{"formula": "Mg₂Ag₂Sr₃P₄", "sg": "P3̄m1, trigonal", "case": "-1% (101̄0) biaxial strain", "xc": "DFT (r2SCAN)", "energy relative to the unstrained cell [meV/atom]": 1.828, "mean in-plane stress, positive in tension [GPa]": -1.275}
{"formula": "ordered Cd₀.₇₅Zn₀.₂₅Se", "sg": "Amm2, orthorhombic", "case": "shear strain of +1.2% between the [010] and [100] directions", "xc": "Stillinger-Weber (force field)", "energy relative to the unstrained cell [meV/atom]": 0.302, "shear stress [GPa]": 0.307}
{"formula": "InVO₄ (indium orthovanadate)", "sg": "Cmcm, orthorhombic", "case": "under uniaxial strain of +1.6% in the [100] direction", "xc": "DFT (r2SCAN)", "energy relative to the unstrained cell [meV/atom]": 1.626, "uniaxial stress, positive in tension [GPa]": 2.423}
{"formula": "Zn₃Mg₂S₄Te", "sg": "R3m, rhombohedral", "case": "+0.75% (0001) biaxial strain", "xc": "DFT (r2SCAN)", "energy relative to the unstrained cell [meV/atom]": 0.942, "mean in-plane stress, positive in tension [GPa]": 0.879}